Computed values

rVV10 gives Pb2S3Tl2 in C2/m, no. 12 (remark: without LO-TO splitting) a top zone-centre optical mode of 235 1/cm.

MACE-MPA-0 (machine-learned potential) predicts that Hf2O9Pb3Ti in P3m1, no. 156 (remark: without LO-TO splitting) has a top zone-centre optical mode of 763 1/cm.

PBEsol gives CsSrH2F in P4/mmm (remark: without LO-TO splitting) a top zone-centre optical mode of 1049 1/cm.

PBEsol gives GaTaW2 in P4/mmm, no. 123 (remark: without LO-TO splitting) a top zone-centre optical mode of 232 1/cm.